Computed values

Crystal, Space group, System, Method, Remark, Directionally averaged hole effective mass (harmonic mean) [m0]
Cu2ZnGeS3Te, P1, "ordered, space group P1, 42% unlike pairs", DFT (r2SCAN), doubtful: the gap is so narrow that the bands may be inverted, 0.438